First-principles data

BLYP predicts that CdHgS2 in P-4m2 has a minimum optical phonon frequency ω_min at the Γ point (imaginary modes negative) of 36.46 cm^-1.
PBE gives cubic perovskite NiTlF3 a maximum phonon frequency at Γ (simulation cell) of 405.3 cm^-1 and a largest local magnetic moment (spin contribution) of 1.623 Bohr magnetons.
MACE-MPA-0 (machine-learned potential) gives ZrSnSr2S2O4 in No. 87 a minimum optical phonon frequency ω_min at the Γ point (imaginary modes negative) of -134.9 cm^-1.
PBEsol gives ordered PbGe0.5Sn0.5 in No. 156 a N(E) within ~0.2 eV of EF of 0.577 states/eV per atom and an average Fermi velocity of 7.397 10⁵ m/s.
HSE06@PBE gives β-SbO2 in No. 15 ([100] axis strained uniaxially by +1.5%) a calculated VBM–CBM gap of 3.28 eV. In experiments on unstrained SbO2 (phase not stated), the optical gap is 2.95 eV (UV spectroscopy).
PBEsol gives PtPdSi in No. 189 (cell parameters taken from PdNiSi) a N(E) within ~0.2 eV of EF of 0.149 states/eV per atom.
MACE-MPA-0 (machine-learned potential) gives HfTi3N4 in Pm-3m a bulk modulus B of 260 GPa.
revTPSS gives CuAu-ordered Ga0.5Al0.5N ([001] axis strained uniaxially by -1.5%) a strain energy per atom of 1.263 meV per atom and a uniaxial stress (+ tensile, − compressive) of -2.288 GPa.
PBEsol predicts that Sr2HfTiO6 in P4/mmm has a cell length a of 5.640 angstrom, a cell parameter along the c axis of 4.019 angstrom, a volumetric mass density of 6.464 g cm⁻³ and an avg. NN distance rNN of 2.137 angstrom.
PBE predicts that MgPt6Li in No. 123 (remark: doubtful: it includes the strain energy of another functional's geometry) has a ΔEf of -0.45 eV atom⁻¹.
r2SCAN predicts that V3Ba4KO12 in No. 229 has a magnetic moment of 0.00 μ_B/atom.
PBEsol+D3 predicts that Al2GaN3 in No. 156 (remark: doubtful) has a harmonic mean of the directional hole effective masses of 0.556 mₑ.